First-principles data

Q: What does DFT-r2SCAN give for L11 PtCu [R-3m]?
A: The states at Fermi level with spin-orbit coupling is 0.39 per eV per atom and the cohesive energy with spin-orbit coupling is 4.70 eV/atom.